- monoclinic Be49C17N10 (Cm, no. 8): DFT (r2SCAN) bulk modulus K 208 GPa
- tetragonal ZnCs2Te2 (P42/mcm, no. 132): DFT (PBEsol) bulk modulus K 14 GPa
- trigonal Hf9In4N6 (P-3m1, no. 164): DFT (r2SCAN) bulk modulus K 167 GPa
- rhombohedral Pt2Te3 (R-3, no. 148): DFT (r2SCAN) bulk modulus K 58 GPa
- orthorhombic Sc2GeTe (Cmcm, no. 63): DFT (r2SCAN) bulk modulus K 64 GPa
- hexagonal Al3Au2O6 (P-62m, no. 189): DFT (r2SCAN) bulk modulus K 136 GPa
- cubic PdRb8I6 (Pm-3m, no. 221): r²SCAN+rVV10 bulk modulus K 12 GPa
- RbPt2IrSe6 (P63/mcm): r²SCAN+rVV10 bulk modulus K 31 GPa
- rhombohedral RhIn9Te8 (R-3, no. 148): r²SCAN+rVV10 bulk modulus K 49 GPa
- Pt6Al3Ge2Si (P21): DFT (PBEsol) bulk modulus K 170 GPa
- trigonal Ti2KO2N (P-3m1, no. 164): DFT (r2SCAN) bulk modulus K 167 GPa
- Al3Si (Pm-3m): DFT (r2SCAN) bulk modulus K 89 GPa
- monoclinic CaSi7N10 (Pc, no. 7): DFT (r2SCAN) bulk modulus K 165 GPa
- orthorhombic Sc5As4Te (Immm, no. 71): DFT (r2SCAN) bulk modulus K 86 GPa
- orthorhombic CoNb2Si2 (Immm, no. 71): DFT (r2SCAN) bulk modulus K 215 GPa
- CoPt2 (C2/m): DFT (r2SCAN) bulk modulus K 238 GPa
- hexagonal La2KTe3 (P63/mmc, no. 194): r²SCAN+rVV10 bulk modulus K 36 GPa
- tetragonal Sc5Ge4 (P41212, no. 92): DFT (r2SCAN) bulk modulus K 89 GPa
- orthorhombic Al4RuFe (F222, no. 22): DFT (r2SCAN) bulk modulus K 147 GPa
- rhombohedral Ni3CsGe4 (R-3m, no. 166): DFT (PBEsol) bulk modulus K 29 GPa
- tetragonal Hf2CsGe2S2 (I4/mmm, no. 139): r²SCAN+rVV10 bulk modulus K 74 GPa
- hexagonal Sc4O (P63/mmc, no. 194): DFT (PBEsol) bulk modulus K 80 GPa
- orthorhombic Ti2HfO (Cmmm, no. 65): DFT (r2SCAN) bulk modulus K 161 GPa
- cubic CuRhNi6 (Fm-3m, no. 225): DFT (r2SCAN) bulk modulus K 213 GPa
- cubic SnInIr (F-43m, no. 216): DFT (r2SCAN) bulk modulus K 127 GPa
- BaCo2Ge2 (I4/mmm): DFT (r2SCAN) bulk modulus K 58 GPa
- RbSrCl3 (R-3): r²SCAN+rVV10 bulk modulus K 18 GPa
- rhombohedral Sn2Pd3Rh5 (R-3m, no. 166): DFT (r2SCAN) bulk modulus K 204 GPa
- tetragonal BaSnF4 (barium tin tetrafluoride) (P4/nmm, no. 129): DFT (r2SCAN) bulk modulus K 26 GPa
- rhombohedral GaRuLa4Te2 (R-3m, no. 166): DFT (r2SCAN) bulk modulus K 57 GPa
- monoclinic Pt3NiSi4 (Pm, no. 6): DFT (PBEsol) bulk modulus K 194 GPa
- tetragonal Ti4MnSr3O12 (P42/nmc, no. 137): r²SCAN+U bulk modulus K 191 GPa